{"formula": "ordered ZrSe2.5S0.5", "sg": "No. 6", "xc": "GFN1-xTB (tight binding)", "remark": "doubtful: the gap is so narrow that the bands may be inverted", "mean electron mass [m_e]": 0.17}
{"formula": "ordered Sn0.5Si2.5N4", "sg": "No. 216", "xc": "DFT-PBEsol", "mean electron mass [m_e]": 0.47}
{"formula": "Bi2MgBa2", "sg": "No. 36", "case": "ε_[010] = -1.6%, uniaxial", "xc": "DFT-r2SCAN", "mean electron mass [m_e]": 0.13}
{"formula": "Rb2SiH6", "sg": "No. 225", "case": "-3% biaxial strain parallel to (111)", "xc": "mTASK", "mean electron mass [m_e]": 0.48}
{"formula": "TaCu3S3Te", "sg": "No. 160", "case": "ε_[1-100] = -1%, uniaxial", "xc": "DFT-PBEsol", "remark": "doubtful", "mean electron mass [m_e]": 1.15}
{"formula": "ordered Mg0.25Cd0.75Te", "sg": "No. 160", "xc": "mBJ", "mean electron mass [m_e]": 0.16}
{"formula": "β-TaLi3O4", "case": "ε_[100] = -1%, uniaxial", "xc": "DFT-r2SCAN", "remark": "doubtful", "mean electron mass [m_e]": 1.67}
{"formula": "Zn3LiKO4", "sg": "No. 8", "case": "(001) plane strained biaxially by +1.5%, remaining dimensions unchanged", "xc": "DFT (LDA)", "mean electron mass [m_e]": 0.28}
{"formula": "YAB (Al3YB4O12)", "sg": "No. 155", "case": "at p = 8 GPa", "xc": "HLE17", "remark": "doubtful", "mean electron mass [m_e]": 3.86}
{"formula": "ZrTeBrI", "sg": "No. 160", "xc": "DFT (LDA)", "mean electron mass [m_e]": 0.67}
{"formula": "LaClAt2", "sg": "R3m", "xc": "r2SCAN+D3(BJ)", "remark": "doubtful", "mean electron mass [m_e]": 1.10}
{"formula": "ordered W0.75Mo0.25S2", "sg": "No. 44", "case": "-2% biaxial strain parallel to (010)", "xc": "rev-vdW-DF2", "remark": "doubtful", "mean electron mass [m_e]": 0.50}
{"formula": "HgPb3SSe3", "sg": "No. 8", "xc": "DFT (LDA)", "mean electron mass [m_e]": 0.27}
{"formula": "orthorhombic PbCsBr3", "sg": "No. 62", "xc": "DFT-PBEsol", "mean electron mass [m_e]": 0.65}
{"formula": "Ga3Al2N3As2", "sg": "No. 5", "case": "+3% biaxial strain parallel to (001)", "xc": "DFT-HSE06", "mean electron mass [m_e]": 0.14}
{"formula": "AgCaTeF", "sg": "No. 129", "xc": "WC", "mean electron mass [m_e]": 0.20}
{"formula": "ordered Cd0.6Zn0.4Se0.8Te0.2", "sg": "No. 160", "xc": "DFT-r2SCAN", "mean electron mass [m_e]": 0.09}
{"formula": "WZnN2", "sg": "No. 194", "xc": "TASK", "mean electron mass [m_e]": 0.47}
{"formula": "C", "sg": "No. 12", "case": "ε_[100] = -1%, uniaxial", "xc": "SCC-DFTB (tight binding)", "mean electron mass [m_e]": 0.84, "experiment": "unstrained C (diamond, Fd-3m): electron mass 0.386 m_e (single crystal, conductivity, time-resolved cyclotron resonance)"}
{"formula": "Al2GaAs3", "sg": "No. 156", "xc": "GLLB-SC", "mean electron mass [m_e]": 0.10}
{"formula": "In2CdCs4Cl12", "sg": "No. 166", "xc": "MS0", "mean electron mass [m_e]": 0.38}
{"formula": "Na2SiSe3", "sg": "No. 36", "xc": "SCAN", "remark": "doubtful: the cell isn't fully relaxed", "mean electron mass [m_e]": 0.33}
{"formula": "Ga2Ti2O7", "sg": "C2/m", "xc": "SCAN+rVV10", "mean electron mass [m_e]": 1.34}
{"formula": "CsLuCl2Br2", "sg": "R3m", "case": "at 0.5 GPa", "xc": "AM05", "remark": "doubtful", "mean electron mass [m_e]": 1.60}
{"formula": "Hf2TiS5Se", "sg": "No. 8", "xc": "HSE06+D3", "remark": "doubtful", "mean electron mass [m_e]": 0.61}
{"formula": "ordered CsHgBrI1.5Cl0.5", "sg": "No. 6", "case": "ε_[001] = +0.8%, uniaxial", "xc": "DFT (LDA)", "mean electron mass [m_e]": 0.39}
{"formula": "Al2GaSe3", "sg": "No. 12", "xc": "rev-vdW-DF2", "mean electron mass [m_e]": 0.26}
{"formula": "AlInCaF6", "sg": "No. 149", "xc": "DFT-r2SCAN", "mean electron mass [m_e]": 0.92}
{"formula": "Cd3STe2", "sg": "No. 44", "case": "-3% biaxial strain parallel to (001)", "xc": "DFT-PBEsol", "mean electron mass [m_e]": 0.06}
{"formula": "AuYOSe", "sg": "No. 67", "xc": "DFT-PBEsol", "mean electron mass [m_e]": 0.91}
{"formula": "wurtzite CdS", "sg": "P63mc", "case": "-0.5% uniaxial strain along [1-100]", "xc": "PBEsol+D3(BJ)", "mean electron mass [m_e]": 0.11, "experiment": "unstrained CdS (wurtzite, P63mc): electron mass 0.21 m_e (300 K)"}
{"formula": "spinel In2CdO4", "sg": "No. 227", "case": "at p = 4 GPa", "xc": "HLE17", "mean electron mass [m_e]": 0.25}